With TASK, we obtain for O interstitial near the a-Al2O3/β-Ga2O3(-201) interface (0.7 Å into the β-Ga2O3 from interface 1, bonded to 3 Ga at charge +1, bonded to 3 Ga at charge -2) (remark: one site in one model; shallow levels aren't counted; the defect moves or rebonds away from this site; its depth differs with its charge) a lowest-formation-energy charge state, E_F at VBM of β-Ga2O3 of 1 e and a thermodynamically stable charge state with Fermi level at the conduction band edge of β-Ga2O3 of -2 e.